triclinic ordered Mo0.5W0.5O3 (P-1, triclinic) | PBEsol | ΔE_mix vs. P21/c WO3 and P21/c MoO3: 5.855 meV per atom